Computed values

Formula, Space group, System, Method, Remark, Result
molybdenum disilicide (MoSi2), -, "(320) surface, C11b structure, unreconstructed, vicinal to (110)", LDA on rescaled PBEsol geometries, not checked against measurements, vacuum work function 4.64 eV
gas-phase ion-pair formation e⁻ + GeH3(iPr) → GeH3⁻ + iPr⁺ + e⁻, -, -, CCSD(T)//ωB97X-D3(BJ), not checked against measurements, thermochemical threshold at 0 K 8.88 eV
gaseous SeBr⁺, -, cation of: selenium monobromide, ωB97M-V//ωB97X-D3(BJ), -, multiplicity of the most stable spin state 3
amorphous SiO2 structure of typical density obtained via bond-switching moves, -, "reaction Si-O + NH3 → Si-NH2 + H-O of one molecule with one Si-O bond, one bond selected for low ETS, r = 1.63 Å, CN(attacked Si) = 4 O, CN(leaving O) = 2 Si, θ(Si–O–Si) = 133°", rev-vdW-DF2 on r²SCAN+rVV10 geometries, not checked against measurements; the glass is a bond-switching model; other bonds change too, initial-state energy (molecule next to the bond) referenced to the free gas and the bare glass -0.55 eV
"nitrogen incorporated in place of oxygen in an amorphous oxide of In, Ga and Zn in the atomic ratio 1:2:1", -, mean across sites, HSE06 (relaxed in HSE06), "a learned potential made the glass; not checked against measurements, and a related check on crystals missed; the RPA puts such levels lower in energy", (+1/-1) level's depth below the conduction band minimum 1.00 eV
Ru + Pt system (two neutral atoms in free space), -, "lab energies for Ru on stationary Pt, classical scattering off the repulsive wall of the lowest electronic state found", scalar-relativistic r²SCAN, not checked against measurements, stopping cross section due to elastic nuclear collisions at 152 eV 339 eV Å²; stopping cross section due to elastic nuclear collisions at 455 eV 689 eV Å²; stopping cross section due to elastic nuclear collisions at 1518 eV 1380 eV Å²; stopping cross section due to elastic nuclear collisions at 4554 eV 2340 eV Å²
amorphous Ga-Zn-O with Ga:Zn = 5:1, -, "Ga atom (bonded to 5 O at 1.88 to 2.11 Å), melt-quench model no. 1, without defects", HSE06 on r²SCAN geometries, such values missed their lab check; a learned potential made the glass, nuclear quadrupole coupling constant C_Q of ⁷¹Ga -11.0 MHz
the aqueous cleavage of the Si-N bond of Si(NHSiH3)3-NH2 (a cluster model of silicon nitride) by water (helped by NH4⁺), -, "3 further explicit waters, etchant at 1 mol/L, associative path", ωB97M-V/C-PCM//B3LYP-D4, this method missed its lab check; the change with temperature is unreliable; the vibrations don't confirm a saddle; ωB97M-V's Si-N barriers are far below those from measured etch rates, log10 of the per-bond transition state theory rate in s⁻¹ at 80 °C in 1 M etchant 1.8
gaseous ZrF3(NMe2)⁻, -, "doublet, anion of: (dimethylamido)trifluorozirconium", ωB97X-D3(BJ), -, zero-point energy EZP 2.344 eV
anatase TiO2 with 2 La for Ti and 2 Cl for O in 8 formula units, -, "lowest arrangement found, stress-free, space group P-1", r²SCAN+rVV10, not checked against measurements; the anatase cell is probably only metastable; the anatase cell is partly reconstructed, smallest lattice constant 3.893 Å; middle lattice parameter 3.936 Å; maximum lattice parameter 11.119 Å; V_cell/Z 41.47 Å^3; greatest distance of any atom from its ideal site 1.31 Å
copper (Cu), Fm-3m, "under equibiaxial tensile strain in the (110) plane, relaxed along the normal", RPBE, -, mean in-plane Cauchy stress at a biaxial strain of 0.8% 1.68 GPa; mean in-plane Cauchy stress at a biaxial strain of 2% 4.11 GPa; mean in-plane Cauchy stress at a biaxial strain of 4% 7.75 GPa; mean in-plane Cauchy stress at a biaxial strain of 6% 10.8 GPa
3C-gallium phosphide, -, "Ti_Ga-V_Ga associate, at the lowest point of the migration energy curve", PBEsol, not checked against measurements, "V_rel (q = -2, EF = VBM) -11.9 Å^3; relaxation volume in charge state -2 with the Fermi level at the conduction band minimum -5.2 Å^3"